DFT results

* orthorhombic nickel monosilicide (NiSi) [Pnma], isolated 0.77 nm thick (100) slab, 12 atomic layers, both faces Si-terminated and cut 0.87 Å above the next Ni layer, with 5.4 N atoms/nm² adsorbed in an ordered layer on the top face, 300 K, current along [001]: r2SCAN (remark: not checked against measurements; partly reconstructed from the ideal cut) Sharvin conductance per unit width with E$_{F}$ shifted by -0.2 eV 2.12 G₀/nm, Sharvin conductance per unit width with E$_{F}$ shifted by -0.1 eV 1.99 G₀/nm, Sharvin conductance per unit width with E$_{F}$ shifted by +0.1 eV 2.97 G₀/nm, Sharvin conductance per unit width with E$_{F}$ shifted by +0.2 eV 3.55 G₀/nm
* CoSi2 [Fm-3m], free-standing 0.75 nm thick (110) film, 4 atomic layers, with 5 H atoms/nm² adsorbed in an ordered layer on the top face, 300 K, current along [001]: r2SCAN (remark: not checked against measurements) Sharvin conductance per unit width with E$_{F}$ shifted by -0.2 eV 4.56 G₀/nm, Sharvin conductance per unit width with E$_{F}$ shifted by -0.1 eV 5.06 G₀/nm, Sharvin conductance per unit width with E$_{F}$ shifted by +0.1 eV 4.31 G₀/nm, Sharvin conductance per unit width with E$_{F}$ shifted by +0.2 eV 3.75 G₀/nm